Simulation summary

With r²SCAN with HSE06 band edges, we obtain for crystalline Nb3MoC4 on amorphous ZrO2 with 2 O/nm² between them (remark: a learned potential made the glass; doubtful) a p-type Schottky barrier of 3.067 eV. Calculations on the Ga₂Si₂O₇/GaN insulator-semiconductor interface with r²SCAN with hybrid band edges (remark: a learned potential made the glass) yield a ΔEv (barrier for holes) of 1.463 eV. With r²SCAN with HSE06 band edges, we obtain for a crystalline AlRu/Al₂O₃ gate stack (remark: a learned potential made the glass; doubtful) a p-type Schottky barrier of 4.158 eV. Calculations on a crystalline MoTi/HfO₂ gate stack, with 7 O/nm² at the interface with r²SCAN with HSE06 band edges (remark: a learned potential made the glass; doubtful) yield a p-type Schottky barrier of 3.994 eV.